| compound | space group | case | theory | remark | result |
|---|---|---|---|---|---|
| gaseous GeHF2 | - | name: difluorogermyl radical | G0W0@ωB97X-D3(BJ)//ωB97X-D3(BJ) | not checked against measurements | binding energy of the occupied level numbered 7 from the HOMO, degenerate sets counted once 15.8 eV; binding energy of the occupied level numbered 8 from the HOMO, degenerate sets counted once 16.1 eV; binding energy of the occupied level numbered 9 from the HOMO, degenerate sets counted once 16.4 eV; binding energy of the occupied level numbered 10 from the HOMO, degenerate sets counted once 19.2 eV; binding energy of the occupied level numbered 11 from the HOMO, degenerate sets counted once 19.7 eV; binding energy of the occupied level numbered 12 from the HOMO, degenerate sets counted once 36.3 eV |
| the aqueous cleavage of the Mo-O bond of MoO2(OH)-OMoO2OH (a cluster model of MoO3) by H2PO4⁻ | - | 3 further explicit waters, etchant at 1 mol/L, a path on which the metal first binds the new group | PBE0-D3(BJ)/SMD//B3LYP-D4 | this method missed its lab check; the metal has fewer neighbors than in many solids, so may react far more easily than its film; the metal may hold too few waters; ωB97M-V's barriers on metals are below measured ones; forms with a further bridge, which can be much lower, were left out | Gibbs free energy of activation ΔG‡ at 25 °C for the greatest climb from the reactants or any previously reached minimum 41.9 kJ mol⁻¹; log10(k_Eyring/s⁻¹) per bond at 25 °C with 1 mol/L etchant 5.4 |
| IrO₂ | P4₂/mnm, No. 136 | Ga impurity, rich limits from the elemental reference phases or the onset of spontaneous vacancy formation, neglecting secondary compound phases | PBEsol on r2SCAN geometries | not checked against measurements | equilibrium interstitial diffusion activation energy Q in the Ir-rich limit, measured from its lowest-energy site 5.37 eV; equilibrium interstitial diffusion activation energy Q in the O-rich limit, measured from its lowest-energy site 8.03 eV |
| amorphous SiO₂ on an amorphous InGaZnO₄ substrate | - | O atom (bonded to 1 H at 0.97 Å, 1 Zn at 2.11 Å and 2 In at 2.20 to 2.42 Å; bonded to the added H; 2.0 Å into the amorphous InGaZnO4 from the interface) at an O vacancy with added H and F (charge +2; 2.9 Å into the amorphous InGaZnO4 from the interface) in a stack | PBEsol ΔSCF on HSE06 geometries | atoms' shifts narrowly missed their lab check; one small model of the interface; includes a wider rearrangement of the stack | O 1s core-level shift relative to the same atom in the defect-free structure 1.71 eV; initial-state term of ΔEB(O 1s) relative to the same atom in the defect-free model 1.19 eV; ΔEB^final(O 1s), screening term only, vs. the same atom without the defect 0.52 eV |